A Zn atom (neighbours O at 1.86 and 2.00 Å; H at 1.64 Å; nearest metal Ga at 2.74 Å; 1.59 Å from the defect) at an O vacancy holding one H (charge 0; as H on metal; the missing O was bonded to 2 Ga and 1 Zn; nearest metals Zn at 1.6 Å, Ga at 1.9 Å, Ga at 2.7 Å, Zn at 2.8 Å and Zn at 3.6 Å) in InGaZnO4 (amorphous, low density, 5.24 g/cm³) was studied in r2SCAN (remark: not checked against measurements; a learned potential made the glass; the isotropic part lacks core polarization; this form is never the stable one in HSE06), where its ⁶⁷Zn isotropic hf coupling equals 1.5 MHz, its ⁶⁷Zn HFC tensor principal value of least magnitude equals -6.0 MHz, its intermediate-magnitude principal component of the zinc-67 hyperfine interaction equals -9.0 MHz and its ⁶⁷Zn hyperfine tensor eigenvalue of greatest magnitude equals 19.5 MHz.